Calculated properties

monoclinic ZrO2 [P21/c], Cl on O's site next to Nb on Zr's site, charge 0, spin 1, on the O site with 3 Zr at a mean 2.09 Å, about C1 symmetry, nucleus: Cl with 1 Nb at 2.36 Å, 2 Zr at 2.44 to 2.62 Å and 3 O at 2.65 to 2.71 Å, part of the defect, 2.36 Å from the atom with the most spin / HSE06 (remark: the isotropic part lacks core polarization; in a test radical the isotropic part was over 25% off the all-electron value) / ³⁵Cl principal hyperfine coupling constant of smallest magnitude -1.27 MHz / intermediate-magnitude principal value of the ³⁵Cl hyperfine tensor -1.97 MHz / largest-magnitude principal value of the ³⁵Cl hyperfine tensor -4.85 MHz
4H-SiC, complex formed by a substitutional chlorine impurity at the carbon site and nitrogen at an interstitial site, 4H polytype, charge -1, spin 1/2, on the hexagonal site of C, about Cs symmetry, nucleus: Cl with 3 Si at 1.94 to 2.41 Å and 1 N at 2.16 Å, part of the defect, 1.94 Å from the atom with the most spin / HSE06 (remark: the isotropic part lacks core polarization; in a test radical the isotropic part was over 25% off the all-electron value) / ³⁵Cl principal hyperfine coupling constant of smallest magnitude 20.6 MHz / intermediate-magnitude principal value of the ³⁵Cl hyperfine tensor 20.8 MHz / largest-magnitude principal value of the ³⁵Cl hyperfine tensor 29.7 MHz